Simulation summary

crystal, space group, case, functional, remark, result
elementary step CH3C(CH2)NH2* → CH2C(CH2)NH2* + H* on the Ni-terminated (100) surface of δ-Ni2Si (axes b < a < c), -, -, optB88-vdW//rev-vdW-DF2, not checked against measurements, "surface reaction energy ΔE, each adsorbate in its own cell 0.33 eV"
I41/amd TiO2 (anatase) as a freestanding (100) slab 8 cation layers thick, -, "(2×1) surface cell of 72 Å², 4 HF adsorbed per side", r2SCAN+rVV10, not checked against measurements, average bond length in cation layer 1 from the surface (averaged over both surfaces) 1.920 Å; average bond length in cation layer 2 from the surface (averaged over both surfaces) 1.942 Å; average bond length in cation layer 3 from the surface (averaged over both surfaces) 1.946 Å; average bond length in cation layer 4 from the surface (averaged over both surfaces) 1.945 Å
[Ti(C2H4NO2)(OH)3(H2O)] in aqueous solution, -, "distorted octahedral, singlet, ligand bound by 1 amine N and 1 carboxyl O; ligand, in any protonation state: glycinate", ωB97M-V/SMD//B3LYP-D4 with no outer waters, -, E_HOMO -10.294 eV; lowest virtual orbital energy ε_L (possibly a diffuse state) 0.605 eV; solvation free energy (continuum model) -168.6 kJ mol⁻¹; dipole magnitude 12.83 D
reaction Ni(iPr-amd)2* → Ni(CH3CH(CH2)NC(CH3)NCH(CH3)CH3)(iPr-amd)* + H* on Al/Ni-terminated NiAl(110), -, "iPr-amd: N,N'-diisopropylacetamidinate", RPBE//rev-vdW-DF2, -, transition-state energy relative to the gas-phase reactant 2.24 eV
theta-TaN, P-6m2, Fe on Ta's site, PBEsol, not checked against measurements, "P_min, lowest principal value of the elastic dipole tensor P_ij (P > 0 for expansion) -12.7 eV; median of the three elastic dipole tensor eigenvalues (positive when the crystal tends to expand) -4.9 eV; P_1 (elastic dipole principal values ordered P_1 ≥ P_2 ≥ P_3, positive for dilatation of the crystal) -4.9 eV"
amorphous In-Zn oxide (In:Zn = 1:3), -, "O atom (bonded to 2 In and 2 Zn at 1.98 to 2.17 Å), defect-free, quenched sample 4", r2SCAN, such values missed their lab check; a learned potential made the glass, oxygen-17 quadrupolar coupling C_Q -1.14 MHz; quadrupolar asymmetry parameter η_Q 0.89
non-crystalline In–Ga–Zn oxide with [In]:[Ga]:[Zn] = 3:1:1, -, "In atom (neighbours O at 2.02, 2.08, 2.08, 2.11 and 2.31 Å; nearest metal Ga at 3.05 Å; 4.03 Å from the defect) at an O vacancy (charge +1; the missing O was bonded to 2 In, 1 Ga and 1 Zn; nearest metals Ga at 1.6 Å, In at 2.2 Å, In at 2.3 Å, Zn at 2.6 Å and Ga at 3.2 Å)", r2SCAN, not checked against measurements; a learned potential made the glass; the structure isn't a minimum in HSE06; it may ionize in a larger cell; this method's Ga and In couplings were 30 to 70% too small in two measured radicals; the isotropic part lacks core polarization; this form is never the stable one in HSE06, ¹¹⁵In Fermi contact hyperfine coupling 79.2 MHz; principal value of A(¹¹⁵In) with the smallest magnitude 78.1 MHz; second-strongest principal hyperfine coupling to the indium-115 nucleus 79.0 MHz; ¹¹⁵In HFCC (largest-magnitude principal component) 80.4 MHz
CH3CH2CH2* dissociation to CH3CHCH2* + H* at the (110) surface of tungsten, -, -, harmonic transition-state theory on r2SCAN+rVV10//rev-vdW-DF2, the same calculation in rev-vdW-DF2 missed its lab check on barriers, log₁₀ of the forward rate constant k_f (s⁻¹) at 200 °C 11.6; log₁₀ of the forward rate constant k_f (s⁻¹) at 300 °C 11.9; log₁₀ of the forward rate constant k_f (s⁻¹) at 400 °C 12.1; log10 of the backward rate constant in site⁻¹ s⁻¹ at 300 °C and unit coverages 4.4
ionizing collision of an electron with a free PbBr2 molecule producing PbBr + Br⁺ + 2e, -, -, PBE0-D3(BJ)//ωB97X-D3(BJ), not checked against measurements, thermochemical threshold at 0 K 14.68 eV
wurtzite GaN with Gd on 16.7% of the cation sites, -, "(0001) film at -1% biaxial strain, one quasi-random Ga40Gd8N48 cell", r2SCAN+rVV10, -, "mean Born effective charge of Ga, ⊥ c 2.67 e; mean transverse (Born) effective charge Z*_T of Ga for displacement and polarization along c 2.78 e; mean Born effective charge of Gd, ⊥ c 3.24 e; mean transverse (Born) effective charge Z*_T of Gd for displacement and polarization along c 3.47 e; mean Born effective charge of N, ⊥ c -2.76 e; mean transverse (Born) effective charge Z*_T of N for displacement and polarization along c -2.90 e"
low-density amorphous InGaZnO4 (5.53 g/cm³), -, "O atom (bonded to 1 Ga and 3 Zn; to 1 Ga and 2 Zn without the defect; 2.78 Å from the defect) at an O vacancy (charge +2; the missing O was bonded to 1 In and 3 Zn; nearest metals Zn at 2.1 Å, In at 2.2 Å, Zn at 2.7 Å, Zn at 2.8 Å and Ga at 3.3 Å)", LAK on r2SCAN geometries, such values missed their lab check; a learned potential made the glass, oxygen-17 quadrupolar coupling C_Q 2.43 MHz
single Cu atom on freestanding pristine monolayer 1H-MoTe2, -, -, RPBE on r2SCAN+rVV10 geometries, the same calculation in r2SCAN+rVV10 missed its lab check, "binding energy at the most stable site, relative to the free atom (positive = bound) 0.84 eV; saddle-point energy for permeation relative to the free atom -0.06 eV"
"bare WC(0001), ending in W", -, "aniline adsorbed, supercell area 0.88 nm², p_gas = 10 Pa", transition-state theory on r2SCAN+rVV10, not checked against measurements, "log10 of the equilibrium fractional coverage by the intact molecule at 250 °C, ignoring reactions 0.0"
Cu-Hf-In compound Cu2HfIn, Fm-3m, "(110)-oriented single crystal, current direction [1-10], completely diffuse boundary scattering at the surfaces", r2SCAN + a Boltzmann size-effect model, not checked against measurements; its bulk resistivity comes from a calculation that missed its lab check, resistivity of a 5 nm wide square wire at 295 K 40.5 uOhm cm; resistivity of a 10 nm wide square wire at 295 K 25.9 uOhm cm; resistivity of a 20 nm wide square wire at 295 K 18.8 uOhm cm
4H-silicon carbide, -, "Fe_Si, 4H structure, h site of the Si sublattice, 1e20 uncharged defects per cm³, single-mode RTA at 300 K", r2SCAN + T-matrix and Boltzmann transport, this method missed its lab check, phonon frequency at 50% cumulative lattice thermal conductivity 3.4 THz; cutoff phonon mean free path for 50% accumulation of κ_lat 1200 nm
the 180° domain wall on (10-10) in wurtzite CdSe, -, "the zigzag inversion boundary IDB*, at +3% biaxial strain across the polar axis", LDA on r2SCAN+rVV10 geometries, not checked against measurements, domain wall formation energy (DWE) 84.1 mJ/m²; domain-wall migration barrier per unit area 148.6 mJ/m²
"e + AlBrI2 → I + AlBrI+ + 2e (dissociative ionization, gas phase)", -, -, PBE0-D3(BJ)//ωB97X-D3(BJ), not checked against measurements, thermochemical threshold at 0 K 10.76 eV
"Al–Hf pair (neutral atoms, isolated)", -, "lowest electronic state found, head-on collision, vs. center-of-mass energy", scalar-relativistic ωB97M-V, not checked against measurements, turning-point distance for a collision energy of 300 eV 0.775 Å; turning-point distance for a collision energy of 1000 eV 0.548 Å; turning-point distance for a collision energy of 3000 eV 0.3796 Å
"slab model of the monoclinic ZrO2 (110) surface (P21/c, free-standing, 8 cation layers)", -, 1 H2O adsorbed on each surface per 39 Å² cell, one-shot HSE06 on r2SCAN+rVV10 orbitals and geometries, not checked against measurements; sensitive to the arrangement of H; the k-mesh can miss a band edge, "electron affinity E_vac − E_C (bulk E_C, avg. of both faces) 2.29 eV"
"(112) facet of tetragonal WSi2, Si-terminated, with adsorbed OH", -, in-plane cell area 1.24 nm², optB88-vdW//rev-vdW-DF2, not checked against measurements; the surface itself rearranges; at best metastable in rev-vdW-DF2; lies above a mixture of thinner and denser layers in rev-vdW-DF2, "mean reaction energy per adsorbate for forming the adlayer from H2O(g) and H2(g), at 12.9 nm⁻² -1.10 eV"
a free-standing (101) film of 5 cation layers cut from polar orthorhombic (Pmn21) HfO2, -, "indexed on a 3.4 × 5.1 × 3.8 Å cell, bare, faces named by its polarization as cut", r2SCAN+rVV10, "not checked against measurements; the film left that phase as it relaxed, and what it became depends on the search", "effective coordination number CN_eff for cation plane 1, starting from the surface with positive polarization charge 4.8; effective coordination number CN_eff for cation plane 2, starting from the surface with positive polarization charge 6.1; effective coordination number CN_eff for cation plane 3, starting from the surface with positive polarization charge 6.2; effective coordination number CN_eff for cation plane 4, starting from the surface with positive polarization charge 5.8; effective coordination number CN_eff for cation plane 5, starting from the surface with positive polarization charge 4.8"
Ru(0001) slab with an ordered (2×2) overlayer of O adatoms in threefold hcp positions (¼ monolayer), -, "surface Ru atom (bonded to 9 Ru, and to N of the adsorbate; 1.1 Å below the adsorbate-free surface's top heavy atom) beside intact adsorbed imidazole, surface concentration Γ = 0.99 nm⁻²", r2SCAN+rVV10, -, shortest Ru–Ru bond length 2.61 Å; maximum bond distance r_max(Ru–Ru) 2.72 Å; ruthenium–nitrogen bond distance to the adsorbate 2.17 Å
antiperovskite InTi3C, -, relaxed using the r2SCAN functional, LAK, -, ρ₀λ product (constant mean free path approximation) 16.7 ×10⁻¹⁶ Ω m²
alpha-quartz SiO2, P3221, "Sn on Si's site next to a vacancy of O, charge +1, spin 1/2, about C1 symmetry", r2SCAN on HSE06 geometries, this charge is never the stable one, combined contribution of all oxygen atoms to the net spin magnetisation 0.37 electrons; combined contribution of all silicon atoms to the net spin magnetisation 0.02 electrons; combined contribution of all tin atoms to the net spin magnetisation 0.61 electrons